Calculated properties

| Crystal | Symmetry | System | Method | Calculated VBM–CBM gap [eV] |
|---|---|---|---|---|
| Mg6IrCu2 | P-3m1 | - | PBEsol | 0.00 |
| TiNb2Mo3 | Cmm2 | +3.6% biaxial strain in the (100) plane, other dimensions held | vdW-DF2 | 0.00 |
| LaPbO2Br | I4mm | - | HSE06 | 3.92 |
| InGaPAs | P3m1 | - | HSE06 | 0.82 |